Cr3Si-type V3Ni: calculated and measured properties

### Lattice constant a
| source | value | notes |
|---|---|---|
| DFT (r2SCAN) | 4.641 Å | calculated |
| DFT (PBEsol) | 4.61 Å | calculated |
| DFT (PBE) | 4.668 Å | calculated |
| lab | 4.71 Å | A15 |
| lab | 4.701 Å | cubic |
| lab | 4.712 Å | Cr3Si type (A15) |

### Band gap
| source | value | notes |
|---|---|---|
| TPSS | 0.00 eV | calculated |
| DFT (LDA) | 0.00 eV | calculated |
| vdW-DF2 | 0.00 eV | calculated |
| LDA (VWN) | 0.00 eV | calculated |
| DFT (PBE) | 0.00 eV | calculated |
| DFT (PBEsol) | 0.00 eV | calculated |
| AM05 | 0.00 eV | calculated |
| SG4 | 0.00 eV | calculated |
| OFR2 | 0.00 eV | calculated |
| hybrid DFT (HSE06) | 0.00 eV | calculated |
| MS-B86bl | 0.00 eV | calculated |
| DFT (r2SCAN) | 0.00 eV | calculated |
| optB86b-vdW | 0.00 eV | calculated |
| PBEsol+SOC | 0.00 eV | calculated |
| lab | 0 eV | A15, a metal, no gap |